First-principles data

Mn2Co4Ga2C [I4/mmm]
functional: PBEsol
volume: 10.7 Å³ per atom

RhPS [P213]
functional: HSE06
median ħω of optical transitions: 4.792 eV

Ba3Zn2NiO6 [C2]
functional: PBEsol
ΔE_f: -1.93 eV per atom

ordered WSe1.5Te0.5 [P2/m], 2D form, 2-layer-thick film
functional: r²SCAN+D3(BJ)
harmonic mean of the directional hole effective masses: 0.992 mₑ

Cu7Zn2, (10-10) film, about 12 Å thick, with Ni for the outermost Cu
functional: HISS
E_vac − E_F: 4.56 eV

RhCu2In [P4/mmm]
functional: PBEsol
electronic density of states near the Fermi level (within about 0.4 eV): 0.293 states/eV per atom

Cu2ZnAl2(100) [Pmmn], 4.1-Å-thick slab
functional: HSE06
calculated bandgap energy: 0.00 eV

V2Ru(0001) [P-3m1], 13.3-Å-thick slab
functional: PBEsol
E_vac − E_F: 4.03 eV

TiPd5Si [P4/mmm], neutral Ti antisite on the Pd site (12-fold site), 28-atom host supercell, chemical potentials taken from the elemental phases
functional: HSE06
remark: doubtful: it includes the strain energy of another functional's geometry
ΔE_f: 1.46 eV

SrPd2GaSi [P4/nmm]
functional: PET-MAD-S 1.6 (machine-learned potential)
volume: 19.2 Å³ per atom

MgHfZr3N5 [Cm]
functional: r2SCAN
electronic density of states near the Fermi level (within about 0.4 eV): 0.212 states/eV per atom
ΔE_mix vs. I4/m MgHf4N5 and I4/m MgZr4N5: -1.372 meV per atom

Li2In2STe3 [C2], Sn replacing In, 1 of 8 replaced
functional: r²SCAN+rVV10+SOC
calculated largest energy gap near the Fermi level: 0.738 eV
calculated energy gap between occupied and unoccupied states: 0.000 eV